Simulation summary

DFT (r2SCAN) predicts that Ca6N2Se3 in #167 has a specific heat at constant volume at 298 K of 0.490 kJ/(kg K).
r2SCAN+U predicts that Sr3CoRhO6 in C2/c has a specific heat at constant volume at 298 K of 0.438 kJ/(kg K).
DFT (r2SCAN) predicts that kieserite-type ZnSeO4·H2O has a specific heat at constant volume at 298 K of 0.619 kJ/(kg K).
DFT (r2SCAN) predicts that the calcium magnesium fluoride CaMg2F6 in #12 has a specific heat at constant volume at 298 K of 0.915 kJ/(kg K).
DFT (r2SCAN) gives Sc3O2F5 in #62 a specific heat at constant volume at 298 K of 0.758 kJ/(kg K).
r2SCAN+rVV10 gives Ba2InSbO in #11 a specific heat at constant volume at 298 K of 0.225 kJ/(kg K).
r2SCAN+rVV10 predicts that CsTmZnTe3 in Cmcm has a specific heat at constant volume at 298 K of 0.195 kJ/(kg K).
r2SCAN+U predicts that Ca3MgFe2(CO3)6 in #2 has a specific heat at constant volume at 298 K of 0.760 kJ/(kg K).
DFT (r2SCAN) gives the cesium aluminum fluoride CsAlF4 in #189 a specific heat at constant volume at 298 K of 0.517 kJ/(kg K).
r2SCAN+U gives SrFe3O(PO4)3 in #11 a specific heat at constant volume at 298 K of 0.604 kJ/(kg K).
r2SCAN+U gives the nickel chromium oxide NiCrO4 in #63 a specific heat at constant volume at 298 K of 0.613 kJ/(kg K).
DFT (r2SCAN) predicts that the strontium silver tin sulfide SrAg2SnS4 in #23 has a specific heat at constant volume at 298 K of 0.339 kJ/(kg K).
DFT (r2SCAN) predicts that CsGaTiO4 in Cm has a specific heat at constant volume at 298 K of 0.430 kJ/(kg K).
DFT (r2SCAN) predicts that scheelite-type YAsO4 in #88 has a specific heat at constant volume at 298 K of 0.474 kJ/(kg K).
DFT (r2SCAN) predicts that Pr2ZrS5 in Pnma has a specific heat at constant volume at 298 K of 0.343 kJ/(kg K).
r2SCAN+rVV10 predicts that Lu(OH)2Cl in P21/m has a specific heat at constant volume at 298 K of 0.401 kJ/(kg K).
r2SCAN+rVV10 predicts that oxammite ((NH4)2C2O4·H2O) has a specific heat at constant volume at 298 K of 1.37 kJ/(kg K).
r2SCAN+U+rVV10 predicts that CdCl2-type CoCl2 has a specific heat at constant volume at 298 K of 0.536 kJ/(kg K).
r2SCAN+rVV10 gives the potassium calcium magnesium antimonide K2CaMgSb2 in #115 a specific heat at constant volume at 298 K of 0.374 kJ/(kg K).
DFT (r2SCAN) gives the barium palladium sulfide BaPd2S4 in #11 a specific heat at constant volume at 298 K of 0.330 kJ/(kg K).
DFT (r2SCAN) predicts that MgCdGe2P4 in I-4 has a specific heat at constant volume at 298 K of 0.432 kJ/(kg K).
DFT (r2SCAN) predicts that the gadolinium copper oxide GdCuO2 in #166 has a specific heat at constant volume at 298 K of 0.326 kJ/(kg K).
r2SCAN+rVV10 predicts that ZrNCl in R-3m has a specific heat at constant volume at 298 K of 0.425 kJ/(kg K).
r2SCAN+rVV10 gives the indium niobium oxide InNbO3 in #148 a specific heat at constant volume at 298 K of 0.388 kJ/(kg K).